According to DD-PBE0 on HSE06 geometries, iridium on the silicon site (IrSi) in low quartz (silicon(IV) oxide) (charge +2, spin 1/2, about C2 symmetry, nucleus: Si with 4 O at 1.58 to 1.74 Å, 3.2 Å from the atom with the most spin, mean of 2 alike) has an integrated spin magnetization in the atom's Voronoi volume of 0.002 electrons.